Simulation summary

formula  symmetry  functional  cell volume per atom [A^3/atom]
GePt<sub>4</sub>Si  Imma, orthorhombic  DFT (PBEsol)  15.2
Ca<sub>2</sub>HgRh<sub>2</sub>  Immm, orthorhombic  r2SCAN meta-GGA  21.5